DFT results

Li2BaCaAs2 (P-3m1)
functional: PET-OMat-S (machine-learned potential)
shear modulus (VRH average): 29.40 GPa
Young's modulus (Voigt–Reuss–Hill average): 70.93 GPa
C11: 84.88 GPa
C12: 18.97 GPa
C13: 23.51 GPa
C33: 62.95 GPa

BaSrAlTaO6 (F-43m)
functional: vdW-DF-C09
shear modulus (VRH average): 116.5 GPa
Young's modulus (Voigt–Reuss–Hill average): 286.9 GPa
maximum zone-centre vibrational frequency of the computational cell: 819.8 cm-1
Poisson's ratio (Hill): 0.231
longitudinal acoustic velocity (polycrystalline average): 6.826 km/s
speed of sound (shear waves, polycrystal): 4.035 km/s

ScZnAlO4 (R3m)
functional: PET-OMat-S (machine-learned potential)
shear modulus (VRH average): 68.43 GPa
Young's modulus (Voigt–Reuss–Hill average): 181.1 GPa
C11: 267.2 GPa
C12: 122.2 GPa
C13: 119.0 GPa
C33: 282.3 GPa

CsMgInBr2Cl4 (C2)
functional: PET-OMat-S (machine-learned potential)
shear modulus (VRH average): 5.36 GPa
Young's modulus (Voigt–Reuss–Hill average): 14.27 GPa
Poisson's ratio (Hill): 0.330
longitudinal acoustic velocity (polycrystalline average): 2.654 km/s
speed of sound (shear waves, polycrystal): 1.336 km/s
Debye temperature from elastic wave velocities: 136.1 K